DFT results

Compound	Symmetry	Case	Theory	Result
α-tungstia	P4/ncc	N-for-O substitution (next to 1 W), 8.33% N substitution	DFT-PBEsol	net spin moment of the cell 1 μB; largest spin moment on one atom 0.379 μB
monoclinic Sn2PtS3Se3	Cm	2D form, number of layers: 2	r2SCAN+rVV10	mean distance to the nearest neighbour 2.518 Å; height between the outermost atoms 9.137 Å; mean spacing of the layers 5.940 Å